First-principles data

crystal & symmetry & case & theory & remark & result \\
\hline
Bi2MgO4 & C2/m, no. 12 & - & Meep, on r2SCAN with the gap of HSE06 & - & flat-lens zone efficiency η under 633 nm illumination 43 % \\
dolomite-type BaTi(BO3)2 & R-3, no. 148 & - & Meep, on r2SCAN with the gap of HSE06 & - & flat-lens zone efficiency η under 633 nm illumination 21 % \\
Ag2HgGeTe4 & I-4, no. 82 & gap: HSE06, wavelength: 633, pitch: 285, height: 316 & an index that was given by hand & with an index that was given by hand & flat-lens zone efficiency η under 633 nm illumination 10.6 %; film RI at 633 nm 3.35; optical constant k of the film at 633 nm 0.75 \\
ordered Ba0.5Sr0.5PbO3 & Pmn21, no. 31 & - & Meep, on r2SCAN with the gap of HSE06 & - & flat-lens zone efficiency η under 633 nm illumination 17.3 % \\
calcite-type InBO3 & R-3c & - & Meep, on r2SCAN with the gap of HSE06 & - & flat-lens zone efficiency η under 633 nm illumination 16.6 % \\
geikielite (MgTiO3) & - & - & Meep, on r2SCAN with the gap of HSE06 & - & flat-lens zone efficiency η under 633 nm illumination 30.6 % \\
Ba2InTaO6 & Fm-3m, no. 225 & - & Meep, on r2SCAN with the gap of HSE06 & - & flat-lens zone efficiency η under 633 nm illumination 28.2 % \\
TiMo(PO4)3 & R-3, no. 148 & - & Meep, on r2SCAN with the gap of HSE06 & - & flat-lens zone efficiency η under 633 nm illumination 14 % \\
ilmenite CdTiO3 & R-3, no. 148 & - & Meep, on r2SCAN with the gap of HSE06 & - & flat-lens zone efficiency η under 633 nm illumination 40 % \\
Ca4Bi2O9 & P-3c1, no. 165 & - & Meep, on r2SCAN with the gap of HSE06 & - & flat-lens zone efficiency η under 633 nm illumination 28.5 % \\
CuMg2AlSe4 & I-42m, no. 121 & - & Meep, on r2SCAN+rVV10 with the gap of HSE06 & - & flat-lens zone efficiency η under 633 nm illumination 49.1 % \\
CuMg2GaSe4 & I-42m & - & Meep, on r2SCAN+rVV10 with the gap of HSE06 & - & flat-lens zone efficiency η under 633 nm illumination 62.9 % \\